Relaxed structures from a DFT study of SiMe3(NHSiMe3) adsorbed on fluorinated rutile SnO2(110), with 4.7 terminal F and 4.7 bridging F per nm²

They can include metastable forms and reference structures, such as a clean host or a free molecule. Learned potentials proposed many of the starting structures, and made any amorphous part.

A slab (C6F24H19NO84Si2Sn48), relaxed in r2SCAN+rVV10 with the first 78 atoms held:
184
Lattice="11.7086 0 0 4.0184 10.9974 0 0 0 38" pbc="T T F"
F 2.622 1.834 5.001
F 5.241 3.667 5.001
F 7.865 5.499 5.001
F 10.487 7.33 5.001
F 13.108 9.16 5.001
F 4.019 10.996 5
F 7.162 0.92 5.77
F 9.783 2.751 5.77
F 12.404 4.586 5.769
F 3.317 6.419 5.77
F 5.939 8.251 5.77
F 8.559 10.085 5.769
Sn 11.705 0.003 6.897
Sn 2.618 1.837 6.897
Sn 5.239 3.67 6.898
Sn 7.86 5.502 6.898
Sn 10.481 7.336 6.897
Sn 13.102 9.168 6.897
O 9.626 0.186 7.003
O 4.697 1.655 7.011
O 12.247 2.019 7.004
O 7.318 3.487 7.01
O 3.159 3.853 7.006
O 9.939 5.321 7.011
O 5.781 5.686 7.006
O 12.559 7.154 7.012
O 8.402 7.519 7.005
O 3.473 8.987 7.01
O 11.023 9.352 7.005
O 6.094 10.82 7.011
Sn 5.851 0.004 7.1
Sn 8.472 1.837 7.101
Sn 11.093 3.67 7.098
Sn 13.714 5.503 7.1
Sn 4.627 7.336 7.1
Sn 7.248 9.169 7.099
O 7.161 0.921 8.353
O 9.782 2.755 8.352
O 12.402 4.587 8.352
O 3.316 6.42 8.352
O 5.937 8.254 8.352
O 8.558 10.087 8.352
O 11.704 0.006 8.982
O 2.617 1.838 8.983
O 5.239 3.671 8.984
O 7.86 5.503 8.984
O 10.481 7.336 8.983
O 13.102 9.17 8.983
Sn 1.308 0.92 10.277
Sn 3.929 2.753 10.277
Sn 6.55 4.586 10.278
Sn 9.171 6.419 10.278
Sn 11.792 8.252 10.277
Sn 14.413 10.085 10.277
O 9.217 0.771 10.363
Sn 7.162 0.921 10.416
O 5.106 1.071 10.364
O 11.839 2.604 10.364
Sn 9.783 2.753 10.415
O 7.727 2.903 10.363
O 2.751 4.437 10.364
Sn 12.404 4.586 10.414
O 10.348 4.736 10.364
O 5.373 6.27 10.362
Sn 3.317 6.42 10.415
O 12.969 6.569 10.362
O 7.994 8.103 10.363
Sn 5.938 8.252 10.415
O 3.882 8.402 10.363
O 10.614 9.936 10.362
Sn 8.559 10.085 10.415
O 6.503 10.235 10.362
O 11.706 0.004 11.594
O 2.618 1.837 11.595
O 5.239 3.671 11.595
O 7.86 5.504 11.595
O 10.482 7.336 11.595
O 13.102 9.169 11.594
O 7.161 0.921 12.462
O 9.78 2.753 12.46
O 12.403 4.587 12.458
O 3.319 6.422 12.459
O 5.938 8.254 12.461
O 8.558 10.086 12.462
Sn 11.705 0.004 13.627
Sn 2.618 1.838 13.628
Sn 5.239 3.671 13.629
Sn 7.86 5.504 13.628
Sn 10.482 7.337 13.629
Sn 13.102 9.169 13.629
O 9.649 0.153 13.7
O 4.674 1.689 13.703
O 12.27 1.987 13.7
O 7.295 3.522 13.703
O 3.183 3.82 13.698
O 9.916 5.354 13.702
O 5.804 5.653 13.7
O 12.538 7.187 13.7
O 8.426 7.486 13.703
O 3.449 9.019 13.702
O 11.047 9.318 13.701
O 6.07 10.853 13.704
Sn 5.851 0.005 13.776
Sn 8.471 1.837 13.776
Sn 11.091 3.669 13.767
Sn 13.716 5.504 13.764
Sn 4.628 7.337 13.774
Sn 7.248 9.169 13.776
O 7.163 0.92 15.083
O 9.786 2.753 15.08
O 12.406 4.587 15.07
O 3.314 6.417 15.078
O 5.937 8.251 15.082
O 8.56 10.085 15.082
O 11.701 0.005 15.702
O 2.616 1.844 15.703
O 5.237 3.675 15.703
O 7.858 5.506 15.702
O 10.485 7.337 15.705
O 13.1 9.168 15.706
Sn 1.306 0.918 16.941
Sn 3.931 2.753 16.948
Sn 6.552 4.588 16.947
Sn 9.168 6.423 16.943
Sn 14.411 10.087 16.948
Sn 11.789 8.256 16.953
O 9.242 0.743 17.081
O 5.083 1.105 17.071
O 11.864 2.573 17.079
O 7.709 2.938 17.074
O 2.772 4.403 17.088
Sn 12.401 4.588 17.135
O 10.327 4.772 17.07
O 5.392 6.237 17.081
O 12.945 6.602 17.086
O 8.014 8.073 17.077
O 3.854 8.432 17.077
O 10.635 9.905 17.081
O 6.478 10.267 17.067
Sn 7.161 0.923 17.163
Sn 9.783 2.755 17.158
Sn 3.318 6.42 17.153
Sn 5.936 8.254 17.162
Sn 8.556 10.088 17.162
F 11.705 0.002 18.289
F 2.616 1.827 18.287
F 5.253 3.669 18.288
F 7.864 5.504 18.291
F 10.473 7.333 18.292
F 13.104 9.175 18.295
F 7.16 0.932 19.071
F 9.819 2.781 19.072
F 12.398 4.586 19.06
F 3.292 6.399 19.073
F 5.921 8.254 19.071
F 8.541 10.107 19.07
H 3.223 3.956 19.905
H 12.831 7.162 20.043
H 12.138 2.143 20.092
H 3.917 2.441 20.563
C 3.474 3.409 20.815
H 11.242 7.215 20.837
H 1.432 0.892 20.853
C 0.85 1.798 21.04
C 12.312 7.376 20.98
H 11.871 4.541 21.172
H 12.466 8.427 21.233
H 4.211 3.995 21.364
H 3.637 6.434 21.529
H 11.719 1.531 21.685
Si 1.907 3.123 21.799
N 12.676 4.609 21.791
Si 13.011 6.258 22.294
C 3.135 6.502 22.495
H 3.322 7.501 22.898
H 3.589 5.784 23.181
H 2.969 1.833 23.605
C 2.346 2.73 23.576
H 11.059 6.362 23.833
C 12.133 6.527 23.93
H 2.907 3.541 24.044
H 1.449 2.544 24.169
H 12.294 7.554 24.265
H 12.518 5.85 24.695
